Task: estimate the r²SCAN result for LuMgNiIn4 (No. 123).
Answer: ρ_ph(300 K) along the most conductive axis 9.37 μΩ·cm, resistivity anisotropy ρ_max/ρ_min 2.17, Ziman resistivity ρ_e-ph at T = 77 K (r²SCAN) 2.14 μΩ·cm, temperature coefficient of resistivity (TCR) due to electron-phonon scattering at 300 K, calculated with r2SCAN 0.35 % per K, electron transport lifetime τ_tr at 300 K (Drude model, r2SCAN) 15.7 fs and unscreened plasma frequency ω_p from the r²SCAN functional 5.23 eV